DFT results

crystal & symmetry & system & functional & remark & result \\
\hline
Zr2Mo2C3 & R-3m & double counting: fixed, bands: pbesol, kelvin: 600 & PBEsol+DMFT at 600 K with a fixed double counting, paramagnetic & - & PM-state E_gap (DMFT) 0.0 eV; DMFT quasiparticle mass enhancement m*/mb 1.10; γ per formula unit (DMFT) 9.1 mJ/(mol K²); maximum persistent local magnetic moment along one axis in the paramagnetic state (DMFT) 0.12 μB; largest DMFT instantaneous on-site magnetic moment (z component) 1.76 μB \\
Dy4CoCd & F-43m & double counting: fixed, bands: r2scan, kelvin: 600 & r2SCAN+DMFT at 600 K with a fixed double counting, paramagnetic & 4f levels left out & PM-state E_gap (DMFT) 0.0 eV; DMFT quasiparticle mass enhancement m*/mb 1.02 \\
BaCrS2 & P4/nmm & - & r2SCAN+DMFT at 600 K with a fixed double counting, paramagnetic & - & PM-state E_gap (DMFT) 0.0 eV; largest DMFT instantaneous on-site magnetic moment (z component) 3.88 μB; maximum persistent local magnetic moment along one axis in the paramagnetic state (DMFT) 3.70 μB \\
TiGeSi & C2/c & - & r2SCAN+DMFT at 600 K with a fixed double counting, paramagnetic & - & PM-state E_gap (DMFT) 0.0 eV; DMFT quasiparticle mass enhancement m*/mb 1.11; γ per formula unit (DMFT) 2.6 mJ/(mol K²); largest DMFT instantaneous on-site magnetic moment (z component) 1.61 μB; maximum persistent local magnetic moment along one axis in the paramagnetic state (DMFT) 0.10 μB \\
FeAl6Si2 & P-62m & - & r2SCAN+DMFT at 600 K with a fixed double counting, paramagnetic & - & PM-state E_gap (DMFT) 0.0 eV; DMFT quasiparticle mass enhancement m*/mb 1.18; γ per formula unit (DMFT) 7.4 mJ/(mol K²); largest DMFT instantaneous on-site magnetic moment (z component) 1.59 μB; maximum persistent local magnetic moment along one axis in the paramagnetic state (DMFT) 0.24 μB \\
ZrTa2C3 & Immm & - & r2SCAN+DMFT at 600 K with a fixed double counting, paramagnetic & - & PM-state E_gap (DMFT) 0.0 eV; DMFT quasiparticle mass enhancement m*/mb 1.03; largest DMFT instantaneous on-site magnetic moment (z component) 1.60 μB; maximum persistent local magnetic moment along one axis in the paramagnetic state (DMFT) 0.08 μB \\
V3GeC & Cmcm & - & PBEsol+DMFT at 600 K with a fixed double counting, paramagnetic & - & PM-state E_gap (DMFT) 0.0 eV; DMFT quasiparticle mass enhancement m*/mb 1.27; γ per formula unit (DMFT) 9.7 mJ/(mol K²); largest DMFT instantaneous on-site magnetic moment (z component) 1.83 μB; maximum persistent local magnetic moment along one axis in the paramagnetic state (DMFT) 0.17 μB \\
MnCo5Ga4 & P4/mmm & - & PBEsol+DMFT at 600 K with a fixed double counting, paramagnetic & - & PM-state E_gap (DMFT) 0.0 eV; largest DMFT instantaneous on-site magnetic moment (z component) 3.62 μB; maximum persistent local magnetic moment along one axis in the paramagnetic state (DMFT) 3.44 μB \\